Formula & Symmetry & System & Method & Remark & Result \\
\hline
RhLaSi2 & C2/c & - & r2SCAN+SOC & - & mean density of states in a window of roughly ±0.4 eV centred on EF 0.505 states/eV per atom \\
Al3Ir & P63/mmc & lithium on the iridium site, 25% Li substitution & MS2 & - & mean density of states in a window of roughly ±0.4 eV centred on EF 0.306 states/eV per atom \\
AgSb3Te4 & I4/mmm & - & BLYP & - & mean density of states in a window of roughly ±0.4 eV centred on EF 0.474 states/eV per atom \\
Cu4AgTi3 & Pmm2 & - & v2-sregTM & - & mean density of states in a window of roughly ±0.4 eV centred on EF 0.803 states/eV per atom \\
SnMnFe2N & P4/mmm & - & GGA-PBEsol & doubtful & mean density of states in a window of roughly ±0.4 eV centred on EF 0.930 states/eV per atom; spin polarization near EF -29.85 %; largest single-site spin moment (m_max) 1.601 Bohr magnetons \\
NiCuAl3 & P3m1 & Fe substituting for Ni, 25% Fe & optB88-vdW & - & mean density of states in a window of roughly ±0.4 eV centred on EF 0.271 states/eV per atom \\
Y5Te & P4/mmm & bromine on the tellurium site, 1-in-4 replacement & HSE & - & mean density of states in a window of roughly ±0.4 eV centred on EF 1.102 states/eV per atom \\
CaNb3O6 & Immm & Se substituting for O (site 3 of 3), 1 in 24 & r²SCAN & - & mean density of states in a window of roughly ±0.4 eV centred on EF 0.284 states/eV per atom \\
yttrium hexaboride & Pm-3m & tin on the yttrium site, 1-in-8 replacement & r²SCAN & - & mean density of states in a window of roughly ±0.4 eV centred on EF 0.122 states/eV per atom \\
Ba2Au6Ge3 & P31m & neutral Au interstitial, 33-atom cell & r²SCAN & - & mean density of states in a window of roughly ±0.4 eV centred on EF 0.356 states/eV per atom \\
AlGa9Mg2 & P4/mmm & - & GGA-PBEsol & - & mean density of states in a window of roughly ±0.4 eV centred on EF 0.375 states/eV per atom \\
ZnSc6Se5 & C2/m & - & HSE & - & mean density of states in a window of roughly ±0.4 eV centred on EF 0.313 states/eV per atom \\
RuFeHfSr3O9 & P3m1 & - & DFT-LDA & - & mean density of states in a window of roughly ±0.4 eV centred on EF 0.368 states/eV per atom; spin polarization near EF -8.63 %; largest single-site spin moment (m_max) 1.503 Bohr magnetons \\
MoZrSe3Te & P3m1 & antimony on the selenium site (site 2 of 3), 1-in-12 replacement & HSE & - & mean density of states in a window of roughly ±0.4 eV centred on EF 0.349 states/eV per atom \\
Co4Si5 & P21/m & - & HSE & - & mean density of states in a window of roughly ±0.4 eV centred on EF 0.132 states/eV per atom \\
CaRh2GaSi & I4mm & - & r2SCAN+D3(BJ) & - & mean density of states in a window of roughly ±0.4 eV centred on EF 0.376 states/eV per atom \\
Pt4W3Mo & Fmm2 & - & WC & - & mean density of states in a window of roughly ±0.4 eV centred on EF 0.638 states/eV per atom \\
Ga6ZrHf & P4/mmm & - & r2SCAN+SOC & - & mean density of states in a window of roughly ±0.4 eV centred on EF 0.376 states/eV per atom \\
PdRhY2 & P4/mmm & lithium on the palladium site, 1-in-8 replacement & GGA-PBEsol & - & mean density of states in a window of roughly ±0.4 eV centred on EF 0.587 states/eV per atom \\
InPt2La2 & P4/mbm & - & r²SCAN & - & mean density of states in a window of roughly ±0.4 eV centred on EF 0.598 states/eV per atom \\
MnNbAs & P-62m & neutral manganese-on-arsenic antisite (next to 3 Mn and 6 Nb), 27-atom host supercell & r2SCAN+rVV10 & not the ground state; doubtful: the cells may be in different spin or electronic states, so their differences needn't come from the stated change & mean density of states in a window of roughly ±0.4 eV centred on EF 0.663 states/eV per atom; spin polarization near EF 3.96 %; total spin magnetic moment of the cell 27.3 Bohr magnetons \\
La438 & I4/mmm & - & HSE & - & mean density of states in a window of roughly ±0.4 eV centred on EF 0.212 states/eV per atom \\
Mg2Pd5Au5 & C2/m & neutral Pd-on-Mg antisite, 36-atom cell & GGA-PBEsol & - & mean density of states in a window of roughly ±0.4 eV centred on EF 0.465 states/eV per atom \\
1T-HfTe2 & P-3m1 & Mg substituting for Hf, 11.1% Mg & optB88-vdW & - & mean density of states in a window of roughly ±0.4 eV centred on EF 0.304 states/eV per atom \\